Task: estimate the LDA result for the Y-Ag-Al compound Y$_3$Ag$_4$Al$_2$ in #12.
Answer: atomic volume 20.3 Å³/atom

Task: estimate the evGW0@r2SCAN result for the sodium lithium molybdenum oxide NaLiMoO$_4$ in #82.
Answer: calculated E$_g$^dir 8.059 eV

Task: estimate the OFR2 result for RbAuTeSe$_2$ in #15.
Answer: atomic volume 30.8 Å³/atom

Task: estimate the GGA-PBEsol result for the Ti-W-Fe compound Ti$_5$WFe$_4$ in #123 (at 4 GPa).
Answer: atomic volume 12.8 Å³/atom

Task: estimate the HSE result for the Sr-Eu-Ag compound SrEu$_4$Ag$_5$ in #123.
Answer: atomic volume 30.0 Å³/atom

Q: What does PET-OMAD-S (machine-learned potential) give for HfSi6CGe6 in Cm?
A: The isotropic shear modulus μ (Hill approximation) is 35.84 GPa, the Young's modulus (Voigt–Reuss–Hill average) is 93.01 GPa, the ν$_{VRH}$ is 0.298, the longitudinal sound velocity v$_l$ (polycrystalline) is 4.995 km/s, the transverse sound velocity v$_t$ of the polycrystalline aggregate is 2.681 km/s and the Debye temperature Θ$_D$ from the average sound velocity is 334.6 K.

Q: What does LDA give for Te$_4$As$_3$PSe$_2$ in #8?
A: The enthalpy of formation is -0.04 eV per atom.

Task: estimate the HSE result for Pt3Fe3Cu2 in Cmmm (on the lattice of Ni3Fe3Cu2).
Answer: N(E) within ~0.2 eV of E$_F$ 0.315 states/eV per atom, spin polarization near the Fermi level -36.74 % and highest spin moment of any atom 3.422 μ_B

Task: estimate the GGA-PBEsol result for BaMoO₆P in P3̄1c, #163 (at the lattice parameters of BaMoAsO₆).
Answer: net spin moment 0.11 μ_B/atom

Q: What does r2SCAN+D3(BJ) give for C$_8$H$_{10}$ in #14 (at 1 GPa) (remark: doubtful)?
A: The hole effective mass m$_h$* harmonically averaged over directions is 4.356 m_0.

Task: estimate the MACE-MPA-0 (machine-learned potential) result for the Sc-Pd-Ni-Ga compound ScPdNiGa in #216.
Answer: isotropic shear modulus μ (Hill approximation) 26.39 GPa, Young's modulus (Voigt–Reuss–Hill average) 74.12 GPa, single-crystal elastic constant C11 145.1 GPa, single-crystal elastic constant C12 121.0 GPa, single-crystal elastic constant C44 44.27 GPa and ν$_{VRH}$ 0.404

Q: What does r²SCAN give for the Fe-Mn-Ni compound FeMnNi$_3$ in #44 (remark: doubtful: it relaxed to a cell whose proportions differ from the given one's by over 8%)?
A: The net spin moment is 1.75 μ_B/atom.

Q: What does GGA-PBEsol give for BaCaNH in #186?
A: The atomic volume is 18.7 Å³/atom.

Q: What does GGA-PBEsol give for BaCdAsF in #129 ([001] axis strained uniaxially by +1.5%) (remark: doubtful)?
A: The ⟨ε$_∞$⟩ is 8.601 and the long-wavelength index of refraction (isotropic average) is 2.933.

Q: What does PET-OMAD-S+D3(BJ) (machine-learned potential) give for ordered In$_{0.625}$Ga$_{0.375}$Se in #156?
A: The atomic volume is 25.7 Å³/atom.

Q: What does PBEsol+D3 give for RbAlSe$_2$O$_8$ in #164 (at 16 GPa) (remark: doubtful)?
A: The hole effective mass m$_h$* harmonically averaged over directions is 2.117 m_0.

Task: estimate the LAK result for the magnesium vanadium selenide MgV$_2$Se$_4$ in #227.
Answer: calculated bandgap energy 0.00 eV

Q: What does GGA-PBEsol give for the yttrium scandium gallium nitride YSc$_2$GaN$_4$ in #1 (ordered P1 structure with 50% unlike-atom pairs) (remark: doubtful: it relaxed to a cell whose proportions differ from the given one's by over 8%)?
A: The total energy minus that of the Cm configuration in which 54% of pairs are unlike is 11.76 meV atom⁻¹.

Task: estimate the r²SCAN result for BaHfN$_2$O$_8$ in #164.
Answer: lowest photon energy hν with α ≥ 10 μm⁻¹ 5.072 eV, power reflection coefficient at 589 nm 8.725 %, RI at 589 nm 1.838, Im(ñ) at 589 nm 0.000, RI at 193 nm 2.374 and Im(ñ) at 193 nm 0.384

Task: estimate the HISS result for a 2D slab of gadolinium iodide GdI$_3$.
Answer: ionization potential (IP) 6.71 eV

Task: estimate the r2SCAN0 result for CS$_2$ in #136 (at 1.5 GPa).
Answer: calculated E$_g$^dir 4.275 eV

Task: estimate the r²SCAN result for the Co-Pt-Ni-Al compound Co$_2$PtNi$_2$Al$_5$ in #38.
Answer: net spin moment 0.18 μ_B/atom

Task: estimate the HSE result for the indium gallium phosphide In$_2$Ga$_5$P$_7$ in #160 (under uniaxial strain of +4.5% in the [0001] direction, other dimensions fixed).
Answer: calculated bandgap energy 1.34 eV

Q: What does r2SCAN+SOC give for the silver bismuth telluride AgBiTe in #15?
A: The CBM effective mass is 0.22 m_0.